Computed values

- Pd6TaSc [P4/mmm]: r2SCAN bulk modulus 191 GPa